MACE-MPA-0 (machine-learned potential) gives the (11-20) surface of CaZn2Sb2 (#164) (6.6 Å film) a surface energy of 0.5 J/m². r2SCAN+SOC predicts that the (11-20) surface of WC-type TaC (P-6m2) (10.6 Å film) (remark: doubtful: it includes the strain energy of another functional's geometry) has a surface energy of 2.7 J/m². Measurements on TaC (phase not stated) find a mean surface energy of 1.29 J/m² (1373 K). DFT-r2SCAN gives the (10-11) surface of C4Si (#166) (9.5 Å film) (remark: doubtful: it includes the strain energy of another functional's geometry) a surface energy of 2.5 J/m². PET-MAD-S 1.6 (machine-learned potential) gives the (11-20) surface of rhombohedral perovskite LaAlO3 (8.1 Å film) a surface energy of 1.6 J/m². DFT-PBEsol predicts that the (11-20) surface of TaWN2 (P3m1) (9.1 Å film) has a surface energy of 1.4 J/m². DFT-PBE gives the (010) surface of Pb2Si (#44) (13.9 Å film) (remark: doubtful: the cells may differ in a second way, such as a distortion that only some of them made, so their differences needn't come from the stated change) a surface energy of -0.1 J/m². DFT-PBEsol predicts that the (11-20) surface of wurtzite GaAs (#186) (6.0 Å film) has a surface energy of 0.6 J/m². In the lab, GaAs (zinc-blende, F-43m) shows a surface energy of 0.86 J/m² ((110) face). MACE-MPA-0 (machine-learned potential) gives the (0001) surface of C40 VSi2 (P6422) (8.4 Å film) a surface energy of 1.9 J/m². DFT-PBE gives the (11-20) surface of ordered Mg0.2Cd0.8Se0.6Te0.4 (#160) (8.8 Å film) (remark: doubtful: it includes the strain energy of another functional's geometry) a surface energy of 0.2 J/m². PET-OMAD-S (machine-learned potential) gives the (010) surface of ordered Sn0.5Ge0.5S (#8) (4.0 Å film) a surface energy of 0.2 J/m². MEAM (force field) predicts that the (001) surface of Fe2Mn (#139) (10.6 Å film) has a surface energy of 2.3 J/m². DFT-PBE gives the (001) surface of RuNiSi2 (#4) (4.6 Å film) (remark: doubtful: it includes the strain energy of another functional's geometry) a surface energy of 1.7 J/m².